Computed values

Formula & Space group & System & Theory & Remark & Result \\
\hline
4H-SiC & P63mc & O on C's site next to interstitial H, in its lowest form at each charge & HSE & it may have changed its form; not checked against measurements & change in defect formation energy at +2% biaxial strain in the (001) plane for charge state +1, with the Fermi level at the VBM -217 meV \\
α-Al$_2$O$_3$ & - & substitutional C impurity at the Al site (CAl), in its lowest form at each charge & HSE & the supercell may bias an open shell's anisotropy; a charge isn't stable at this strain; not checked against measurements & strain-induced shift in formation energy under +2% in-plane biaxial strain on (001), charge state q = 0 264 meV \\
HfO$_2$ (hafnium oxide) & Pca2$_1$ & Si–N complex (SiHf–NO), in its lowest form at each charge & HSE & a charge isn't stable at this strain; not checked against measurements & change in defect formation energy at +2% biaxial strain in the (001) plane for charge state +1, with the Fermi level at the VBM -48 meV \\